{"compound": "Ca2IrCuAl", "space_group": "Imm2, orthorhombic", "system": "Ir-193 Mossbauer data", "method": "r²SCAN", "isomer shift against Ir metal (Ir) [mm/s]": 1.22}
{"compound": "Sc2ZrNiIr2Al3", "space_group": "Amm2, orthorhombic", "system": "Ir-193 Mossbauer data", "method": "r²SCAN", "isomer shift against Ir metal (Ir) [mm/s]": 2.03}
{"compound": "TiTa2Ir", "space_group": "P42/mmc, tetragonal", "system": "Ir-193 Mossbauer data", "method": "r²SCAN", "isomer shift against Ir metal (Ir) [mm/s]": 1.59}
{"compound": "Mg4IrZn2", "space_group": "R-3m", "system": "193Ir Mössbauer spectrum", "method": "r²SCAN", "isomer shift against Ir metal (Ir) [mm/s]": 0.06}
{"compound": "Hf2MoIr", "space_group": "Fm-3m, cubic", "system": "Ir-193 Mossbauer data", "method": "r²SCAN", "isomer shift against Ir metal (Ir) [mm/s]": 1.23, "quadrupole splitting (Ir) [mm/s]": 0.00}
{"compound": "LaEuIr2B2N2", "space_group": "P4mm", "system": "193Ir Mössbauer spectrum", "method": "r²SCAN", "isomer shift against Ir metal (Ir) [mm/s]": 0.69}
{"compound": "Nb3RuIr2", "space_group": "Cmmm, orthorhombic", "system": "Ir-193 Mossbauer data", "method": "r²SCAN", "isomer shift against Ir metal (Ir) [mm/s]": 1.30}
{"compound": "Y3IrGa3", "space_group": "C2/m", "system": "193Ir Mössbauer spectrum", "method": "r²SCAN", "isomer shift against Ir metal (Ir) [mm/s]": 0.64}
{"compound": "IrAgZn4", "space_group": "C2/m, monoclinic", "system": "Ir-193 Mossbauer data", "method": "r²SCAN", "isomer shift against Ir metal (Ir) [mm/s]": -0.79}
{"compound": "YRhIrGe2", "space_group": "P4/nmm, tetragonal", "system": "Ir-193 Mossbauer data", "method": "r²SCAN", "isomer shift against Ir metal (Ir) [mm/s]": -0.52}
{"compound": "Fe3Rh4Ir2", "space_group": "C2/m", "system": "193Ir Mössbauer spectrum", "method": "r²SCAN", "isomer shift against Ir metal (Ir) [mm/s]": 0.63}
{"compound": "RhIrSb6", "space_group": "C2/m", "system": "193Ir Mössbauer spectrum", "method": "r2SCAN+rVV10", "isomer shift against Ir metal (Ir) [mm/s]": -0.38}
{"compound": "V2IrC", "space_group": "R3m, rhombohedral", "system": "Ir-193 Mossbauer data", "method": "r²SCAN", "isomer shift against Ir metal (Ir) [mm/s]": 0.57}
{"compound": "LaTiTaIr2", "space_group": "I-4m2, tetragonal", "system": "Ir-193 Mossbauer data", "method": "r²SCAN", "isomer shift against Ir metal (Ir) [mm/s]": 2.74}
{"compound": "V2IrPt8", "space_group": "C2/m, monoclinic", "system": "Ir-193 Mossbauer data", "method": "r²SCAN", "isomer shift against Ir metal (Ir) [mm/s]": -0.82}
{"compound": "SrIrGeSi2", "space_group": "I4mm, tetragonal", "system": "Ir-193 Mossbauer data", "method": "r²SCAN", "isomer shift against Ir metal (Ir) [mm/s]": 0.64}